Calculated properties

* the gas-phase dissociation SnH(vinyl)⁻ → SnH + C2H3⁻: ωB97M-V//ωB97X-D3(BJ) (remark: not checked against measurements) ΔE of dissociation at 0 K 3.08 eV
* decomposition of surface-bound CH3NHCHCH2 to surface-bound CH3NHCCH2 and hydrogen adatom on Ni(111): harmonic transition-state theory on RPBE//rev-vdW-DF2 log10(k_f/s⁻¹) at 200 °C 6.5, log10(k_f/s⁻¹) at 300 °C 7.6, log10(k_f/s⁻¹) at 400 °C 8.4, log10 of the site-normalized backward rate constant in s⁻¹ at unit coverages, 300 °C 7.9, log10 of the reactive sticking coefficient at 300 °C -8.4
* amorphous InZnO_x (In/Zn = 1/2), Zn atom (bonded to 4 O; 3.60 Å from the defect) (the lower in coupling of 2 such) at an O vacancy holding one H (charge -1; as H on metal; the missing O was bonded to 1 In and 3 Zn; nearest metals In at 1.9 Å, Zn at 1.9 Å, Zn at 2.3 Å, Zn at 2.4 Å and Zn at 3.6 Å): HSE06 on r2SCAN geometries (remark: such values missed their lab check; a learned potential made the glass; it may ionize in a larger cell; metals trap two of the electrons, and in HSE06 such forms are almost never as stable as charge +1) zinc-67 quadrupolar coupling C_Q 22.9 MHz
* gaseous BF3(OMe2), name: (dimethyl ether)trifluoroboron: ωB97M-V//ωB97X-D3(BJ) oxygen 2p content of the orbital containing the added electron in the fragmented negative ion 59 %, carbon 2p content of the orbital containing the added electron in the fragmented negative ion 22 %, hydrogen 1s content of the orbital containing the added electron in the fragmented negative ion 11 %, fluorine 2p content of the orbital containing the added electron in the fragmented negative ion 6 %, root-mean-square (RMS) radius of the attached electron's orbital in the fragmented anion 1.9 angstrom
* amorphous mixed oxide of indium, gallium and zinc in the atomic proportions 1:1:4, Zn atom (bonded to 3 O and 1 H; to 4 O without the defect; 1.72 Å from the defect) at an O vacancy holding one H (charge -1; as H on metal; the missing O was bonded to 1 In and 2 Zn; nearest metals Zn at 1.9 Å, Zn at 1.9 Å, In at 2.5 Å, Zn at 3.0 Å and Ga at 3.1 Å): DFT-r2SCAN (remark: not checked against measurements; a learned potential made the glass; metals trap two of the electrons, and in HSE06 such forms are almost never as stable as charge +1; includes a lasting rearrangement of the glass; without the cell's charged background, about 0.2 eV higher per unit of positive charge; with the core hole its sign may differ) initial-state ΔBE(Zn 1s) vs. the Zn mean in the defect-free film 0.52 eV, initial-state ΔBE(Zn 1s) vs. the same atom without the defect 0.72 eV
* [1-210] symmetric tilt grain boundary with boundary plane (10-13) in hcp Re: LAK + Landauer transport (remark: the same calculation in r2SCAN missed its lab check) areal resistance 0.611 fΩ m², 1 − T̄ (T̄ = mean electron transmission probability) 44.7 %, conductance per area from the Landauer formula 0.7312 ×10¹⁵ S/m²
* amorphous In-Ga-Zn oxide (In:Ga:Zn = 1:1:2), Ga atom (bonded to 4 O at 1.84 to 1.91 Å), defect-free, quenched sample 6: HSE06 on r2SCAN geometries (remark: such values missed their lab check; a learned potential made the glass) ⁷¹Ga NMR quadrupolar coupling parameter C_Q 6.4 MHz
* elementary step MoOCl3* + Zn* → MoOCl2* + ZnCl* on Mo(110): optB88-vdW//rev-vdW-DF2 (remark: the same calculation in rev-vdW-DF2 missed its lab check; only an estimate, as no saddle converged) E_a relative to separately adsorbed reactants 0.67 eV